α-quartz SiO₂ (P3₂21, trigonal), defect pair of an O vacancy and C substituting for Si (VO–CSi), charge +1, spin 1/2, about C1 symmetry, nucleus: O with 2 Si at 1.61 to 1.62 Å, 1.62 Å from the atom with the most spin | PBEsol on HSE06 geometries (remark: this charge is never the stable one) | isotropic part of the ¹⁷O hyperfine tensor: -48.3 MHz | anisotropic ¹⁷O hyperfine coupling constant b (A∥ = a + 2b): -12.8 MHz | electric quadrupole interaction constant eQV_zz/h of O-17: -4.93 MHz | Voronoi spin population of the atom: 0.080 electrons